{"compound": "NbWS4", "space_group": "Cm", "method": "WC", "density of states within about 0.2 eV of the Fermi energy [states/eV per atom]": 0.462}
{"compound": "Ni2Cu5", "space_group": "C2/m", "system": "(001) in-plane biaxial strain of -3%, no out-of-plane cell relaxation", "method": "DFT-PBEsol", "density of states within about 0.2 eV of the Fermi energy [states/eV per atom]": 0.556}